Calculated properties

AlB2-type HfB2 (-1.5% [11-20] uniaxial strain) was studied in r2SCAN, where its lowest optical-branch frequency at the BZ center (negative for an imaginary mode) equals 442.9 cm⁻¹.
Within PBEsol, PbHfO3 in P2_1/m, #11 is found to have a lowest optical-branch frequency at the BZ center (negative for an imaginary mode) of 55.38 cm⁻¹, a directionally averaged lattice thermal conductivity κ_L at room temperature of 5.977 W m⁻¹ K⁻¹ and an isotopically pure lattice thermal conductivity κ_pure at room temperature, averaged over x, y and z of 5.988 W m⁻¹ K⁻¹.
MnNiO2 in Cmmm, #65 (under 12 GPa pressure) was studied in rigid-ion Morse (force field), where its lowest optical-branch frequency at the BZ center (negative for an imaginary mode) equals 162.3 cm⁻¹.
Within PET-OMAD-S (machine-learned potential), WPt2 in Immm, #71 (under biaxial strain of +2% in the (001) plane) is found to have a lowest optical-branch frequency at the BZ center (negative for an imaginary mode) of 98.59 cm⁻¹.